Computed values

* Al2 Cu1 Ni1 Si2 (P-4m2, tetragonal): GGA-PBEsol minimum eigenvalue of the electron-phonon resistivity tensor ρe-ph at 300 K 5.42 micro-ohm cm, maximum-to-minimum directional resistivity ratio 1.04, resistivity due to phonon scattering at 77 K, calculated with Ziman's formula 0.47 micro-ohm cm, temperature coefficient of resistivity (TCR) due to electron-phonon scattering at 300 K 0.41 % per K, Drude relaxation time at 300 K 24.7 fs, PBEsol plasma energy 6.01 eV
* As4 Mn2 Si1 Th1 (I-42m, tetragonal): r²SCAN magnetic moment 0.00 μB per atom